Calculated properties

Calculations on cubic BAs (111)B on cubic Ge (111) with r²SCAN+rVV10 with HSE06 band edges yield a VBO (film − the substrate) of -0.50 eV and a CBO (film − the substrate) of 0.58 eV.
With r2SCAN meta-GGA, we obtain for crystalline Pt3Ag on an a-HfSiO4 substrate (remark: a learned potential made the glass; this method failed its lab check) a gate electrode EWF of 5.739 eV.
With r2SCAN meta-GGA, we obtain for Mo3Ba on amorphous HfO2 (remark: a learned potential made the glass; this method failed a lab check: effective work function on HfO₂) a gate electrode EWF of 3.282 eV.
Calculations on hexagonal SrAg5 (10-10) deposited on orthorhombic PdSe2 (001) with r²SCAN+rVV10 (remark: this method failed a lab check: work of separation) yield a work of separation (WoS) of 1.47 J m-2.